r2SCAN with HSE06 band edges predicts that an yttrium contact on germanium(110) has an n-type Schottky barrier of 0.60 eV and a p-type Schottky barrier of 0.05 eV.